DFT results

Formula, Space group, System, Method, Remark, Result
Zn2MgTe3, "I-4m2, No. 119", "(1 0 0) surface plane, 6.5 Å film", PBEsol, -, surface energy 0.36 J/m²
Al8Pt, "I4/mmm, No. 139", "neutral He(i) defect, 27-atom cell", PBEsol, -, density of states within about 0.4 eV of the Fermi level 0.352 states/eV per atom
CuTiHf, -, "(110)-oriented film, about 11 Å thick", HSE06, -, density of states within about 0.2 eV of the Fermi level 0.761 states/eV per atom
CaHfN2, R-3m, "Mg substituting for Ca, 1 in 16", HSE06, -, computed widest gap near the Fermi level 1.477 eV; computed gap between filled and empty levels 1.477 eV
hcp Ru, P63/mmc, under +1.6% of biaxial strain in the (0001) plane, PBEsol, -, density of states within about 0.4 eV of the Fermi level 0.817 states/eV per atom
KGeF2Cl, "P21/m, No. 11", "(0 1 0) surface plane, 5.9 Å film", vdW-DF-C09, -, ionization potential 6.07 eV
Ag4Mg6Ba, "P-6m2, No. 187", "neutral V(Mg) defect (11-fold site), 33-atom cell", r2SCAN, -, mean outward shift of the defect site's first shell of neighbours -0.004 Å; largest shift of a host atom 0.117 Å
Zn7Cu2La3, "C2/m, No. 12", -, PBEsol, doubtful: it relaxed to a cell whose proportions differ from the given one's by over 8%; without LO-TO splitting, highest zone-center phonon frequency 222 cm⁻¹
Cr4ZnC2P, P-6m2, -, PBEsol, -, volume 10.4 Å³ per atom
Hg2SSe, I-42d, -, PET-OMAD-S (machine-learned potential), -, formation energy -0.19 eV per atom
Zr2S, "Cmcm, No. 63", -, HISS, -, computed band gap 0.00 eV
In2ZnPt9, "P4/mmm, No. 123", "neutral In(Pt) defect (site 3 of 4), 24-atom cell", r2SCAN, -, mean outward shift of the defect site's first shell of neighbours -0.001 Å; largest shift of a host atom 0.031 Å
Ti5Nb3C8, "R3m, No. 160", "B(C) defect (site 2 of 8), 4.17% B", PBEsol, -, density of states within about 0.4 eV of the Fermi level 0.269 states/eV per atom
InIr4Ca2Ge3, "C222, No. 21", "Ga(Ge) defect (5-fold site), 1 in 9", r2SCAN, -, density of states within about 0.4 eV of the Fermi level 0.382 states/eV per atom
Ga4P2AsSb, "Pm, No. 6", "neutral Ga(P) defect (site 1 of 2), 32-atom cell, from the pure elements", r2SCAN, -, formation energy 1.87 eV
CoKCl3, "P63/mmc, No. 194", -, HSE06, -, largest spin moment on one atom 2.706 μB